Calculated properties

Within PBEsol on HSE06 geometries, a carbon–strontium defect pair (C_O–Sr_Zr) in monoclinic ZrO2 [No. 14] (charge -1, spin 1/2, on the O site with 3 Zr at a mean 2.09 Å, about C1 symmetry, nucleus: Sr with 6 O at 2.29 to 2.50 Å, part of the defect, 2.9 Å from the atom with the most spin) (remark: the isotropic part lacks core polarization) is found to have an isotropic ⁸⁷Sr hyperfine coupling a of 1.24 MHz and an axial ⁸⁷Sr hyperfine coupling b (A∥ = a + 2b) of -0.24 MHz.